Simulation summary

At the r2SCAN-L level, BaScB2O6 [R-3] (-2% uniaxial strain along [1-100]) shows a density of states within about 0.2 eV of the Fermi level of 0.519 states/eV per atom.
At the BEEF-vdW level, Ca1 Mg6 Pr1 [P-6m2] shows a density of states within about 0.2 eV of the Fermi level of 1.360 states/eV per atom, a spin polarisation near the Fermi level of 42.08 % and a largest spin moment on one atom of 2.242 μB.
According to r2SCAN+rVV10, SrAg3Al2 [P6/mmm] (+3% uniaxial strain along [0001], other dimensions held) has a density of states within about 0.2 eV of the Fermi level of 0.433 states/eV per atom and a uniaxial stress, positive in tension of 3.762 GPa.
At the DFT (LDA) level, As2 Ge1 La6 [Amm2] (remark: doubtful: the cells may differ in a second way, such as a distortion that only some of them made, so their differences needn't come from the stated change) shows a density of states within about 0.2 eV of the Fermi level of 1.175 states/eV per atom.
At the HISS level, Sc4PdPt2Ga [R-3m] (+0.75% uniaxial strain along [0001]) shows a density of states within about 0.2 eV of the Fermi level of 0.455 states/eV per atom.
According to DFT (LDA), Al1 La1 O1 [P4/nmm] has a density of states within about 0.2 eV of the Fermi level of 0.571 states/eV per atom.
According to HISS, Au5 Fe1 Mn1 Pt1 [Pmm2] has a density of states within about 0.2 eV of the Fermi level of 0.276 states/eV per atom, a spin polarisation near the Fermi level of -12.24 % and a largest spin moment on one atom of 4.570 μB.
At the DFT (LDA) level, ZrPdAgTl [F-43m] shows a density of states within about 0.2 eV of the Fermi level of 0.399 states/eV per atom and a mean Fermi velocity of 5.162 10⁵ m/s.